A complex of an Al-for-Si substitution and a Ti-for-Hf substitution in zircon-type hafnium silicate (charge +2, spin 3/2, about C1 symmetry, nucleus: Ti with 7 O at 1.93 to 2.30 Å, part of the defect, 4.64 Å from the atom with the most spin) was studied in r2SCAN on HSE06 geometries (remark: transition-metal guests' couplings missed their lab check; much of the isotropic part may be the PAW potential's error; the orbital term is left out, and may be large; in a test radical the isotropic part was over 25% off the all-electron value), where its isotropic ⁴⁷Ti hyperfine coupling a equals 2.07 MHz.

the reaction Me-amd* → CH3CNCH3* + CH3N* on Al-terminated NiAl(100) (Me-amd: N,N'-dimethylacetamidinate) was studied in r2SCAN+rVV10//rev-vdW-DF2 (remark: not checked against measurements), where its reaction energy (each species adsorbed separately) equals -0.20 eV.

A C atom (in C9H24HfN3; bonded to 3 H and N; one of 3 alike) of the adsorbed product of the step O-H* + Hf(NEtMe)4 → O-Hf(NEtMe)3* + HNEtMe on chlorinated α-Al2O3(0001), with 5.1 terminal Cl and 5.1 bridging OH per nm² (coverage 0.73 per nm²) was studied in r2SCAN ΔSCF on r2SCAN+rVV10 geometries (remark: not checked against measurements; the product may have lower forms), where its core-level C 1s binding-energy shift (relative to C bonded to 3 H and N in gaseous Hf(NEtMe)4, a mean over 4 such atoms) equals 1.38 eV, its initial-state part of the C 1s shift (relative to C bonded to 3 H and N in gaseous Hf(NEtMe)4, a mean over 4 such atoms) equals 2.42 eV and its final-state (screening) part of the C 1s shift (relative to C bonded to 3 H and N in gaseous Hf(NEtMe)4, a mean over 4 such atoms) equals -1.04 eV.

Ag at the Ru(0001)/TiN(111) coincidence interface with N-terminated TiN (1.01 nm² of interface per solute atom, surface cell ratio 16:13, relative rotation 13.9°, residual TiN strain 0.3% / 0.3%) was studied in PBEsol (remark: the same calculation in r2SCAN missed its lab check; an idealized interface, with no sites tried inside the TiN), where its Rice-Wang change in the work of separation per solute atom (negative if embrittling) (solute on the Ru fracture surface) equals -1.05 eV.